Simulation summary

Compound & Space group & System & Theory & Mean energy to give off all its O2 [eV per molecule] & Mass that it can give off as O2 [%] \\
\hline
Cu6 Na1 O18 Rh9 & P31m & species: O2 & DFT-r2SCAN & 3.40 & 17.8 \\